Simulation summary

Formula, Space group, Theory, Remark, Formation energy per atom [eV/atom]
Cu5O8, "F-43m, cubic", DFT-r2SCAN, doubtful, -0.42